Crystal & Symmetry & Case & experiment & Method & Remark & Result \\
\hline
zinc-blende CdS & - & at 1 GPa & CdS (P63mc) at ambient pressure: hole mass 0.81 m_e (300 K) & LDA+SOC & - & hole effective mass mh* harmonically averaged over directions 0.251 m0 \\
barium zinc fluoride BaZnF4 & Cmc21 & +1% uniaxial strain along [100] & - & HSE06@PBE & - & computed bandgap energy 7.1 eV \\
Sn & Pm-3m & started as Pm-3m & - & DFT (LDA) & - & DOS near EF (about ±0.4 eV) 0.551 states/eV per atom \\
α-WO3 & P4/ncc & - & - & DFT-PBE & doubtful & hole effective mass mh* harmonically averaged over directions 2.337 m0 \\
strontium hafnium tin oxide Sr2HfSnO6 & C2/m & - & - & HSE06@PBE & - & computed bandgap energy 5.9 eV \\
HfTa3NbC5 & Imm2 & - & - & RPBE & - & DOS near EF (about ±0.2 eV) 0.289 states/eV per atom \\
cadmium selenide CdSe & F-43m & on the lattice of CdS & unstrained CdSe (sphalerite, F-43m): band gap 1.7 eV (300 K, direct) & GW (G₀W₀@PBEsol) & - & computed minimum vertical band gap 1.550 eV \\
SnMoS2Se2 & P-6m2 & +1% biaxial strain in the (0001) plane & - & DFT (LDA) & - & lowest q = 0 optical phonon frequency ν_opt (minus sign if imaginary) 34.00 cm-1 \\